CaO7Sr2Ti2 [I4mm, tetragonal] by PBE → mean electron effective mass 0.61 m_e
AgO2Sc [P3m1, trigonal] by PBEsol → mean electron effective mass 0.42 m_e